DFT results

MgZn2WO6 (R3), Al substituting for Zn (3-fold site), 1 in 8 | optB86b-vdW | net spin moment of the cell 0.999 μB | largest spin moment on one atom 0.259 μB
Fe<sub>2</sub>Cd<sub>25</sub>S<sub>27</sub> (Imm2), close pair | hybrid DFT (HSE06) | net spin moment of the cell 8 μB | largest spin moment on one atom 3.579 μB
CdMgTe<sub>2</sub> (Pmn2<sub>1</sub>), neutral magnesium-site vacancy, 32-atom cell | r2SCAN+D4 (remark: doubtful: the moment doesn't fit the electron count, so bands are partly filled on this k-mesh) | net spin moment of the cell 1.879 μB | largest spin moment on one atom 0.255 μB
Zr2Ti2CrN5 (I4mm), neutral Zr vacancy (site 2 of 2), 50-atom cell | DFT-PBEsol (remark: not the ground state; doubtful) | net spin moment of the cell 12.8 μB
ZnPt<sub>2</sub>RhO<sub>6</sub> (Cmmm), palladium incorporated on the platinum sublattice, 1 in 6 | DFT (r2SCAN) (remark: doubtful: the k-mesh, or the interpolation on it, may be too coarse) | net spin moment of the cell 1.366 μB | largest spin moment on one atom 0.450 μB
KTe<sub>3</sub>O<sub>6</sub>F (R-3), neutral potassium-site vacancy, 44-atom cell | r2SCAN+D4 (remark: doubtful: the moment doesn't fit the electron count, so bands are partly filled on this k-mesh) | net spin moment of the cell 0.557 μB | largest spin moment on one atom 0.018 μB
InCuTe<sub>2</sub> (I-42d), bismuth incorporated on the tellurium sublattice, 1 in 16 | r2SCAN+D3(BJ)-ATM (remark: doubtful: the moment doesn't fit the electron count, so bands are partly filled on this k-mesh) | net spin moment of the cell 0.750 μB | largest spin moment on one atom 0.113 μB
LiFeTi2O6 (R3), Cd substituting for Li, 1 in 4 | DFT-PBEsol (remark: not the ground state) | net spin moment of the cell 19 μB | largest spin moment on one atom 3.745 μB
Al<sub>2</sub>TiCl<sub>8</sub> (C2/c), neutral aluminum-on-titanium antisite defect, 44-atom cell | vdW-DF2 | net spin moment of the cell 7 μB | largest spin moment on one atom 1.787 μB
GaCuZr (Pnma), manganese incorporated on the copper sublattice, 1 in 8 | hybrid DFT (HSE06) (remark: doubtful) | net spin moment of the cell 4.883 μB
Cd<sub>3</sub>Mg<sub>3</sub>S<sub>2</sub>Se<sub>4</sub> (P3m1), aluminum incorporated on the cadmium sublattice (next to 3 S and 1 Se), 1 in 12 | r2SCAN+rVV10 (remark: doubtful: the moment doesn't fit the electron count, so bands are partly filled on this k-mesh) | net spin moment of the cell 0.778 μB | largest spin moment on one atom 0.046 μB
SnCaO<sub>3</sub> (P2<sub>1</sub>/c), neutral calcium-site vacancy, 40-atom cell | DFT-PBEsol | net spin moment of the cell 2 μB | largest spin moment on one atom 0.425 μB
AlCoMn<sub>2</sub> (F-43m), ruthenium incorporated on the cobalt sublattice, 1 in 8 | DFT (r2SCAN) | net spin moment of the cell 63 μB | largest spin moment on one atom 3.681 μB
double perovskite FeNaCs<sub>2</sub>Cl<sub>6</sub> (Fm-3m), neutral cesium self-interstitial, 30-atom cell | hybrid DFT (HSE06) | net spin moment of the cell 14 μB | largest spin moment on one atom 4.179 μB
CaIn2PbBr6 (R3), neutral In vacancy (site 2 of 2), 30-atom cell | LAK | net spin moment of the cell 1 μB | largest spin moment on one atom 0.373 μB
PbLaO<sub>2</sub>Cl (P2<sub>1</sub>/m), barium incorporated on the lanthanum sublattice, 1 in 6 | DFT (r2SCAN) | net spin moment of the cell 1 μB | largest spin moment on one atom 0.227 μB
orthorhombic CuGeO3 (Pmma), Pt substituting for Ge, 1 in 8 | r2SCAN+D3(BJ) (remark: not the ground state; doubtful) | net spin moment of the cell 8 μB
sphalerite (ZnS), titanium incorporated on the zinc sublattice, 1 in 16 | DFT (r2SCAN) | net spin moment of the cell 2 μB | largest spin moment on one atom 1.525 μB
RhRb<sub>2</sub>F<sub>6</sub> (P-3m1), neutral rubidium-site vacancy, 27-atom cell | DFT (r2SCAN) | net spin moment of the cell 4 μB | largest spin moment on one atom 0.803 μB
SrB<sub>2</sub>MnO<sub>6</sub> (R-3), neutral oxygen-site vacancy, 40-atom cell | MS1 | net spin moment of the cell 14 μB | largest spin moment on one atom 3.675 μB
CuBaK<sub>2</sub>N<sub>6</sub>O<sub>12</sub> (Fmmm), neutral barium-on-potassium antisite defect, 44-atom cell | DFT (r2SCAN) | net spin moment of the cell 1 μB | largest spin moment on one atom 0.320 μB
LN-type TiZnO<sub>3</sub>, rhodium incorporated on the zinc sublattice, 1 in 8 | vdW-DF2 | net spin moment of the cell 0.999 μB | largest spin moment on one atom 0.444 μB
InLaO<sub>3</sub> (P2<sub>1</sub>/m), neutral lanthanum-site vacancy, 30-atom cell | DFT (r2SCAN) | net spin moment of the cell 3 μB | largest spin moment on one atom 0.695 μB
AlWO<sub>4</sub> (C2/m), phosphorus incorporated on the oxygen sublattice (site 3 of 3), 1 in 24 | r2SCAN+D3(BJ) | net spin moment of the cell 1 μB | largest spin moment on one atom 0.393 μB
AlGdO<sub>3</sub> (R-3c), neutral gadolinium-on-aluminum antisite defect, 40-atom cell | BEEF-vdW | net spin moment of the cell 63 μB | largest spin moment on one atom 6.760 μB
ReCoSr<sub>2</sub>O<sub>6</sub> (P2<sub>1</sub>/c), neutral oxygen-site vacancy (site 2 of 3), 40-atom cell | WC (remark: not the ground state; doubtful: the moment doesn't fit the electron count, so bands are partly filled on this k-mesh) | net spin moment of the cell 7.543 μB | largest spin moment on one atom 2.335 μB
kononovite (MgNaSO<sub>4</sub>F), neutral fluorine-site vacancy, 32-atom cell | DFT (LDA) | net spin moment of the cell 1 μB | largest spin moment on one atom 0.296 μB
CuLaBaS<sub>2</sub>Se (Cmcm), neutral barium-site vacancy, 36-atom cell | r2SCAN+D3(BJ)-ATM (remark: doubtful: the moment doesn't fit the electron count, so bands are partly filled on this k-mesh) | net spin moment of the cell 1.586 μB | largest spin moment on one atom 0.213 μB
MnMgO<sub>2</sub> (C2/m), neutral magnesium-site vacancy, 32-atom cell | DFT (r2SCAN) | net spin moment of the cell 2 μB | largest spin moment on one atom 4.336 μB
MnKCl<sub>3</sub> (P-1), neutral chlorine-site vacancy (site 3 of 3), 30-atom cell | DFT (LDA) (remark: doubtful: the moment doesn't fit the electron count, so bands are partly filled on this k-mesh) | net spin moment of the cell 0.694 μB | largest spin moment on one atom 4.471 μB
SnGeS3 (P21/c), Bi substituting for S (site 2 of 3), 1 in 24 | rVV10 | net spin moment of the cell 1 μB | largest spin moment on one atom 0.205 μB
perovskite TiYO<sub>3</sub> (Pnma), ruthenium incorporated on the titanium sublattice, 1 in 8 | GAM | net spin moment of the cell 6 μB | largest spin moment on one atom 0.825 μB